First-principles data

With PET-MAD-S 1.6 (machine-learned potential), we obtain for Hg2AgSb (Amm2) (remark: doubtful) a Hill-averaged shear modulus GH of 10.22 GPa, an E_VRH of 28.36 GPa, a νH of 0.387, a polycrystalline longitudinal elastic wave velocity vl of 2.473 km s⁻¹, a polycrystalline shear wave velocity of 1.063 km s⁻¹ and a Debye temperature ΘD from the average sound velocity of 116.5 K. Calculations on EuNiCd4 (Cmcm) with PBE+U yield a magnetization M of 1.19 Bohr magnetons per atom. Calculations on Ni3Cu3Ga2 (Pmmm) (biaxial ε∥ = +3%, (010) plane) with r2SCAN meta-GGA yield a longest Cu–neighbour distance in the first coordination sphere of 2.588 Å and an ε⊥ (normal to the (010) plane) of -3.741 %. With DFT (PBEsol), we obtain for NaAg2ScCl6 (R3) a Hill-averaged shear modulus GH of 8.20 GPa, an E_VRH of 22.82 GPa, a C11 of 48.52 GPa, a C12 of 31.94 GPa and a C13 of 28.44 GPa. With mTASK, we obtain for C6H12AgN2O8 (P-1) (under 8 GPa) a computed band gap of 0.00 eV. With optPBE-vdW, we obtain for LaVS4 (I4_1/a) a bulk modulus of 61 GPa. With sX-LDA, we obtain for ordered Zn0.2Cd0.8S0.8Se0.2 (P1) (uniaxial strain ∥ [010]: -0.5%) a computed minimum direct band gap of 1.746 eV. Calculations on UCoP2 (I4/mmm) with DFT (PBEsol) yield a heat of formation of -0.85 eV/atom. Calculations on TiAlCu3 (R3m) (R3m atomic arrangement with 50% mixed pairs) with DFT (PBEsol) yield a mean density of states in a window of roughly ±0.4 eV centred on EF of 0.489 states/eV per atom. Calculations on V6WFe (Amm2) (+1% biaxial strain in the (001) plane) with HISS yield a mean density of states in a window of roughly ±0.2 eV centred on EF of 0.658 states/eV per atom, an elastic strain energy of 2.607 meV/atom and an average of the two in-plane principal stresses (tension taken as positive) of 2.880 GPa. Calculations on AgAuZnSiTe4 (I-4) with AM05 yield a volume per atom of 30.0 Å3/atom. Calculations on C10H4F2O2Se (Pnma) with rVV10 yield a volume per atom of 11.4 Å3/atom. With HSEsol, we obtain for EuAgAl3 (I4mm) a magnetization M of 1.42 Bohr magnetons per atom. Calculations on La2HfRh4Ge3 (P-4m2) with BEEF-vdW yield a mean density of states in a window of roughly ±0.2 eV centred on EF of 0.540 states/eV per atom. With PET-OMat-S (machine-learned potential), we obtain for BaCuZn2 (Cmcm) (uniaxially strained by +1.5% along [100], zero transverse strain) an elastic strain energy of 1.042 meV/atom and a tension-positive uniaxial stress of 0.963 GPa. With mBEEF, we obtain for HfTa2Fe3 (P4/mmm) a computed band gap of 0.00 eV.